- ordered Sn0.25Ge0.75O, isolated sheet: BLYP (remark: doubtful: it includes the strain energy of another functional's geometry) E_mix (reference: SnO and GeO sheets of the same type) 2.085 meV atom⁻¹
- ordered Sn0.5Ge0.5O, isolated sheet: PET-OMAD-S (machine-learned potential) (remark: doubtful: the cell and its end members may not have kept one structure) E_mix (reference: SnO and GeO sheets of the same type) -10.95 meV atom⁻¹